Simulation summary

DFT-PBEsol run on ilmenite-type LN [R-3], under biaxial strain of -1.2% in the (0001) plane finished: wavenumber of the lowest-lying optical phonon at the Brillouin zone centre (negative if imaginary) = 169.7 cm⁻¹